1. Σ5 (310)[001] symmetric tilt grain boundary in CsCl-type IrAl: DFT-r2SCAN shortest Al-Al distance 2.60 Å, shortest Al-Ir distance 2.49 Å, shortest Ir-Ir distance 2.58 Å
2. wurtzite Al0.67Sc0.33N with compensating vacancies on 2.08% of the cation sites and compensating vacancies on 2.08% of the N sites, stress-free, one quasi-random Al31Sc16N47 cell: DFT (LDA) static permittivity perpendicular to c (at fixed strain) 10.00, static permittivity along c (at fixed strain) 15.15
3. 180° wall with an (010) wall plane in the polar o-phase (Pca2_1) of Hf0.5Zr0.5O2, with the tetragonal pattern reversed and the polar layers in register, which is locally Pbca, cations ordered in planes that alternate along c, at -3% biaxial strain across the polar axis: HSE06 on r2SCAN+rVV10 geometries (remark: not checked against measurements) calculated band gap (of a single domain, on the supercell's k-mesh) 5.62 eV, calculated band gap (with the walls, on the supercell's k-mesh) 5.61 eV, valence band edge relative to a single domain's -0.02 eV, conduction band edge relative to a single domain's -0.02 eV
4. tetragonal Pt2Si (space group I4/mmm), Pt–Si vacancy pair: RPBE (remark: the same calculation in r2SCAN missed its lab check on diffusion in compounds) effective formation energy (stoichiometric crystal at 300 °C) 2.06 eV